DFT results

MgBeZn4S6 in Cm | DFT-HSE06 | minimum first-shell distance around S 2.120 Å | first-shell S bond distance (max.) 2.443 Å
Zr3Ru2Pt in P4/mmm, +3% biaxial strain in the (001) plane | DFT-PBEsol | V/N 17.5 Å3/atom
tetrataenite (NiFe), +2.25% shear strain between [100] and [001] | DFT-r2SCAN | near-Fermi-level density of states (DOS, window half-width ≈ 0.2 eV) 0.608 states/eV per atom | average band velocity magnitude at EF 5.248 10⁵ m/s | spin polarization around the Fermi energy -56.14 % | largest local spin magnetic moment μ_spin 2.929 Bohr magnetons | strain energy 1.962 meV/atom | shearing stress 2.595 GPa; vs expt.: unstrained Fe0.5Ni0.5 (alloy, Fm-3m): ordered moment 2.6 μB (for Fe, neutron diffraction and magnetometry)
Fe5PtCoNi3 in P4mm | optB88-vdW | near-Fermi-level density of states (DOS, window half-width ≈ 0.2 eV) 0.838 states/eV per atom | spin polarization around the Fermi energy -48.70 % | largest local spin magnetic moment μ_spin 2.645 Bohr magnetons
MnCoFe2Ni2 in P2/m | PBEsol+DMFT | calculated VBM–CBM gap 0.00 eV
Ag3Cd2AsO6 in C2/m | MACE-MPA-0 (machine-learned potential) (remark: without LO-TO splitting) | highest Γ-point phonon frequency 582 cm^-1
V5AlC2 in P-6m2 | DFT-PBEsol | V/N 11.5 Å3/atom
BiInSb2Te6 in C2, Imm2 order with 42% unlike pairs | TM (remark: doubtful: it includes the strain energy of another functional's geometry) | total energy with respect to the Imm2 configuration with 67% unlike-atom pairs -3.749 meV/atom